compound; method; remark; result
ZrOs/Ge(110); r²SCAN with HSE06 band edges; this method failed its lab check; "n-type barrier height 0.31 eV; p-type barrier height 0.34 eV"
TaB2/AlN(10-10); r²SCAN with HSE06 band edges; this method failed its lab check; "n-type barrier height 2.43 eV; p-type barrier height 3.18 eV"
interface between Pd(111) and LiTaO3(10−10); r²SCAN+rVV10 with HSE06 band edges; -; n-type barrier height 2.10 eV
Pm-3m YPt3(111) on P-3m1 SnS2(0001); r²SCAN+rVV10 with HSE06 band edges; this method failed a lab check: a barrier's change between two metals on one substrate; "n-type barrier height 0.30 eV; p-type barrier height 1.98 eV"